Q: What does PBEsol give for the (100) surface of rutile VO2 [P42/mnm] (4.5 Å film)?
A: The electronic density of states near the Fermi level (within about 0.2 eV) is 0.391 states/eV per atom, the degree of spin polarisation around EF is 97.08 % and the highest spin magnetic moment among all atomic sites is 0.757 μB.

Q: What does LDA give for an isolated sheet of monoclinic TiMoS4 [Cm] (1-layer-thick film)?
A: The electronic density of states near the Fermi level (within about 0.2 eV) is 0.561 states/eV per atom.

Q: What does WC give for orthorhombic ZrMoP2 [Imm2]?
A: The electronic density of states near the Fermi level (within about 0.2 eV) is 0.292 states/eV per atom and the Fermi-surface average of vF is 2.637 10⁵ m/s.

Q: What does PBEsol give for the (010) surface of HfTiSi2 [P21/m] (7.4 Å film)?
A: The electronic density of states near the Fermi level (within about 0.2 eV) is 0.585 states/eV per atom.

Task: estimate the PBEsol result for the (100) surface of LaCuAl3 [I4mm] (10.6 Å film).
Answer: electronic density of states near the Fermi level (within about 0.2 eV) 0.512 states/eV per atom

Task: estimate the PBEsol result for a thin film exposing the (001) face of chromium (t ≈ 10 Å, outermost Cr atoms replaced with Fe) (remark: doubtful).
Answer: electronic density of states near the Fermi level (within about 0.2 eV) 1.029 states/eV per atom, degree of spin polarisation around EF -20.27 % and highest spin magnetic moment among all atomic sites 1.931 μB

Task: estimate the rev-vdW-DF2 result for orthorhombic BiCrS2Br2 [Pmm2].
Answer: electronic density of states near the Fermi level (within about 0.2 eV) 0.245 states/eV per atom, degree of spin polarisation around EF 99.96 % and highest spin magnetic moment among all atomic sites 2.977 μB

Task: estimate the rev-vdW-DF2 result for a thin film exposing the (010) face of PdAuSn8 (~12 Å thick, indexed on the ordered crystal's axes, outermost Sn replaced by Ge) (remark: doubtful).
Answer: electronic density of states near the Fermi level (within about 0.2 eV) 0.342 states/eV per atom

Q: What does PBEsol give for the (010) monoclinic PtPdSi2 surface [P21/m] (thickness t = 5.3 Å)?
A: The electronic density of states near the Fermi level (within about 0.2 eV) is 0.408 states/eV per atom.

Task: estimate the LDA result for alpha-MoB2 [P6/mmm].
Answer: electronic density of states near the Fermi level (within about 0.2 eV) 0.494 states/eV per atom and Fermi-surface average of vF 6.452 10⁵ m/s

Q: What does PBE give for the (11-20) hexagonal CoCu surface [P-6m2] (thickness t = 7.4 Å)?
A: The electronic density of states near the Fermi level (within about 0.2 eV) is 1.019 states/eV per atom, the degree of spin polarisation around EF is -72.42 % and the highest spin magnetic moment among all atomic sites is 1.790 μB.

Task: estimate the PBE result for the (100) orthorhombic Co3Pd surface [Imm2] (thickness t = 3.9 Å).
Answer: electronic density of states near the Fermi level (within about 0.2 eV) 1.169 states/eV per atom, degree of spin polarisation around EF -71.28 % and highest spin magnetic moment among all atomic sites 1.985 μB

Q: What does PBE give for the (001) C49-titanium disilicide surface (thickness t = 7.2 Å)?
A: The electronic density of states near the Fermi level (within about 0.2 eV) is 0.459 states/eV per atom.

Task: estimate the WC result for hexagonal close-packed zirconium.
Answer: electronic density of states near the Fermi level (within about 0.2 eV) 1.016 states/eV per atom

Q: What does PBE give for the (110) surface of MoSi2-type Au2Al [I4/mmm] (11.7 Å film)?
A: The electronic density of states near the Fermi level (within about 0.2 eV) is 0.235 states/eV per atom.

Task: estimate the PBE result for the (111) cubic MgIn3 surface [Pm-3m] (thickness t = 8.0 Å) (remark: doubtful).
Answer: electronic density of states near the Fermi level (within about 0.2 eV) 0.522 states/eV per atom